Calculated properties

According to r2SCAN, SbSn3Y2 (space group I4_1/amd) has a cell parameter a of 4.352 Å and a unit-cell parameter c of 33.80 Å.
At the r2SCAN level, Ta_W in C3Nb5W (space group P3m1) (1 out of 4) shows an electronic density of states near the Fermi level (within about 0.4 eV) of 0.390 states/eV per atom.
At the r2SCAN level, neutral Ga_i in Ba3Ga2 (space group P4/mbm) (Ba-rich environment, 30 atoms per supercell) shows a formation energy of 0.50 eV.
According to HSE06, BiS2Sc (space group P1) has a calculated largest gap near EF of 0.854 eV and a calculated occupied-unoccupied gap of 0.854 eV.
According to r2SCAN, neutral V_O (site 2 of 3) in Fe2K2O5Rb4 (space group Cm) (vs. pure elements, 26 atoms/cell) (remark: doubtful) has a formation energy of 5.12 eV.
At the PBEsol level, the (010) surface of Cu2HgIn2S5 (space group Cm) (3.9 Å film) shows a VBM depth below vacuum of 4.96 eV.
At the r2SCAN level, I substituting for S (site 1 of 2) in Cu2In2S3Te (space group C2) (8.33% I) shows a cell parameter a of 12.92 Å, a lattice parameter b of 5.786 Å, a unit-cell parameter c of 5.743 Å, a doped-site bond distance d_avg, averaged over the 4 nearest neighbours of 2.902 Å and a ΔV_atom/V_atom of 3.663 %.
According to SevenNet-0 (machine-learned potential), Cu3AgNb4O12 (space group P1) has a formation energy per atom of -1.81 eV atom⁻¹.
According to optB86b-vdW, neutral V_Al (next to 4 Co, 3 Cu and 1 Ru) in Al4Co2CuRu (space group R-3m) (vs. pure elements, 32 atoms/cell) (remark: doubtful: it includes the strain energy of another functional's geometry) has a formation energy of 2.52 eV.
At the r2SCAN level, neutral V_Si (site 6 of 6) in C2Ge5Si9 (space group Pmm2) (32-atom simulation cell) shows an electronic density of states near the Fermi level (within about 0.4 eV) of 0.165 states/eV per atom.
At the BEEF-vdW level, neutral V_Te (next to 4 Bi and 2 In) in Bi3InTe4 (space group I4/mmm) (vs. pure elements, 40 atoms/cell) (remark: doubtful: it includes the strain energy of another functional's geometry) shows a formation energy of 0.18 eV.
At the optB86b-vdW level, a neutral Si-on-Pt antisite in Nb2PtSi2 (space group P4/mbm) (30-atom cell, from the pure elements) (remark: doubtful: it includes the strain energy of another functional's geometry) shows a formation energy of 2.20 eV.